Within r2SCAN+rVV10, the polar Pca2₁ phase of ZrO2 with 18.8 cat.% Tm and compensating vacancies on 4.69% of O sites (stress-free, one quasi-random Zr26Tm6O61 cell) (remark: the polar phase is strongly distorted) is found to have an ECN of Tm of 6.8, an average bond length of Tm of 2.282 Å, an ECN of Zr of 6.5, an average bond length of Zr of 2.137 Å, an ECN of O of 3.4 and an average bond length of O of 2.157 Å.